DFT results

With r2SCAN+rVV10, we obtain for tetragonal Hg3SeS2 in P42/mnm a density of 7.36 g/cm³, an energy above competing phases of 80 meV/atom, a cohesive energy of 2.01 eV/atom and a states at Fermi level of 0.00 per eV per atom.
Calculations on orthorhombic GaSbS in Pbam with r2SCAN+rVV10 yield a volume of 26.0 Å³/atom.
Calculations on monoclinic Sr4Be2ZrSi3O14 in Cm with r2SCAN yield a formation energy of -3.21 eV/atom.
Calculations on rhombohedral rubidium germanium iodide in R3m with HSE06 yield a calculated least direct gap of 3.95 eV.
Calculations on monoclinic MgSc2AlZr2N6 in C2/m with r2SCAN yield a volume of 11.0 Å³/atom.
Calculations on Pd3S8 in R-3 with r2SCAN yield a density of 4.74 g/cm³, an energy above competing phases of 57 meV/atom, a cohesive energy of 3.49 eV/atom and a states at Fermi level of 0.39 per eV per atom.
Calculations on orthorhombic In5Ga2 in Ibam with r2SCAN yield a density of 7.02 g/cm³, a cohesive energy of 2.48 eV/atom and a states at Fermi level of 0.42 per eV per atom.
Calculations on trigonal Be4Si2C5 in P-3m1 with r2SCAN yield a calculated band gap of 0.00 eV.
With the bands' velocities (r2SCAN, with PBEsol's spin-orbit correction), we obtain for hexagonal hafnium nitride in P63/mmc (spin-orbit: if heavy) a plasma energy in r2SCAN, with any correction for spin-orbit coupling of 2.49 eV.
With r2SCAN, we obtain for rhombohedral HfTaW3Re in R3m a formation energy of -0.13 eV/atom.
With r2SCAN+rVV10, we obtain for the hexagonal BaPt3Zn2(30-31) surface in P6/mmm a work function of 3.73 eV.
Calculations on orthorhombic ScAlB4 in Cmmm with r2SCAN yield a shear modulus of 156 GPa and a Young's modulus of 368 GPa.
With r2SCAN, we obtain for tetragonal Li3SrNiBi5 in P4/nmm a width of the hyperbolic range of photon energy of 0.33 eV, a chroma C* of 16, a lightness L* of 88, a redness a* of -7, a yellowness b* of 15 and a least plasma energy over polarisations of 1.13 eV.
Calculations on the orthorhombic oxygen difluoride(010) surface in Imm2 with r2SCAN+rVV10 yield a surface energy of 0.08 J/m2.
Calculations on monoclinic Ba4Ca2Sn9O24 in C2/m with r2SCAN yield a formation energy of -2.30 eV/atom.
With r2SCAN, we obtain for orthorhombic V2BeSi3 in C2221 a bulk modulus of 178 GPa.
With r2SCAN, we obtain for LiHg2Cd4Ga in I4/mcm a ratio of the second-greatest to the greatest of the three principal plasma energies of 0.82, a share of sunlight that a flat surface absorbs of 18 %, a transmittance of daylight through a film 10 nm thick of 16 %, a plasmonic quality −ε1/ε2 at 532 nm of 1.75, a reflectance at 532 nm of 83 % and a contrast of the reflectance between polarisations at 532 nm of 1 points.
With r2SCAN+D4, we obtain for rhombohedral Bi2CdSe2S2 in R-3m a density of 6.90 g/cm³ and an energy above competing phases of 17 meV/atom.
With r2SCAN, we obtain for the rock salt indium arsenide(210) surface a surface energy of 0.50 J/m2. When InAs (F-43m) is measured, the surface energy is 0.43 J/m² (single crystal, (110) face, indentation).
Calculations on orthorhombic VNiPt2 in Pmmn with r2SCAN yield a bulk modulus of 263 GPa.
With r2SCAN, we obtain for rhombohedral Ti4Ge2N7 in R3m a volume of 11.3 Å³/atom.
With r2SCAN with the gap of HSE06, with independent particles, we obtain for MgV2Pt3Ge3 in Imm2 (gap: HSE06, wavelength: 365, period: 100, width: 30, height: 150) a film's refractive index n at 365 nm of 3.69 and a film's extinction coefficient k at 365 nm of 3.02.
With Ziman's formula (on r2SCAN's electron-phonon coupling, with PBEsol's spin-orbit correction), we obtain for Ta2ZnGa5 in P-4m2 (spin-orbit: if heavy) a rise of the phonon-limited resistivity with temperature at 300 K in r2SCAN, with any correction for spin-orbit coupling of 0.362 % per K.
Calculations on orthorhombic ZnGa4Se5 in Cmcm with HSE06+D3 yield a volume of 24.5 Å³/atom.
With r2SCAN+U, we obtain for MnF2 in C2/m a density of 4.23 g/cm³. Experimentally, MnF2 (P42/mnm) has a density of 3.98 g/cm³ (single crystal).
Calculations on La2PdPtO5 in P2/m with r2SCAN with the gap of HSE06, with independent particles yield a film's extinction coefficient k at 193 nm of 1.00 and a film's refractive index n at 193 nm of 2.34.
Calculations on orthorhombic RaBeSiS4 in I222 with r2SCAN yield a magnetic moment of 0.00 μB/atom.
With r2SCAN+rVV10, we obtain for rhombohedral PdTe3 in R-3m a plasma frequency along a of 7.20 eV, a plasma frequency along b of 7.20 eV, a plasma frequency along c of 8.20 eV and a highest plasma frequency of any direction of 8.20 eV.
With r2SCAN, we obtain for ScTi2B2N2 in R-3m a density of 4.73 g/cm³, an energy above competing phases of 20 meV/atom, a cohesive energy of 6.69 eV/atom and a states at Fermi level of 0.22 per eV per atom.
Calculations on cubic CsKI2 in Fd-3m with r2SCAN+rVV10 yield a magnetic moment of 0.00 μB/atom.
With Boltzmann equation in PET-MAD, on a structure that the potential relaxed and DFT didn't, we obtain for orthorhombic Y4O5S2 in Amm2 (temperature: 300) a mean lattice thermal conductivity at 300 K by the Boltzmann equation in a learned potential of 6.54 W/(m K), a lattice thermal conductivity in its best direction at 300 K by the Boltzmann equation in a learned potential of 8.73 W/(m K), a lattice thermal conductivity in its worst direction at 300 K by the Boltzmann equation in a learned potential of 3.68 W/(m K), a ratio of the best direction's lattice thermal conductivity to the worst's at 300 K by the Boltzmann equation in a learned potential of 2.37, a mean lattice thermal conductivity with one isotope of each element at 300 K by the Boltzmann equation in a learned potential of 6.56 W/(m K) and a mean width of the phonons, as a share of their frequency, at 300 K by the Boltzmann equation in a learned potential of 1.61 %.
With r2SCAN, we obtain for trigonal FeCoAl in P3m1 a largest atomic moment of 2.81 μB, a magnetisation of 1.10 T, a size of the spin polarisation at Fermi level of 38 % and a lead of parallel spins over the best other order of 11 meV per magnetic atom.